a cluster of 2 Fe atoms on the 2×1-reconstructed Si(100) surface with one H adsorbed on each dimer atom (lowest form found, including any reaction with the surface) was studied in PBEsol (remark: the same calculation in r2SCAN+rVV10 missed its lab check; an atom lies within the surface; the lowest form lies wholly beneath the top layer; it reacts with the surface, and a lower structure may well be missing), where its island binding energy per atom with respect to well-separated adatoms (> 0 if bound) equals 0.10 eV, its energy per atom relative to the bulk metal equals 1.23 eV and its E_bind per atom, free-atom reference (positive = stable) equals 4.43 eV.
Within HSE06+D3(BJ)//r²SCAN+rVV10, a 6-atom Re cluster on β-Si3N4(10-10) with 4.5 NH2 and 4.5 NH per nm² (lowest form found, unreacted with the surface) (remark: the same calculation in r2SCAN+rVV10 missed its lab check; may include a change of the surface itself) is found to have an island binding energy per atom with respect to well-separated adatoms (> 0 if bound) of 3.73 eV and an E_bind per atom, free-atom reference (positive = stable) of 4.48 eV.